Simulation summary

[r2SCAN+rVV10] Sc3TlO (Pm-3m), (221) surface: workfunction = 3.62 eV
[r²SCAN] Ta8NiC4S8 (P-3m1, trigonal): modulus of elasticity in shear = 58 GPa, Young's modulus (Y) = 148 GPa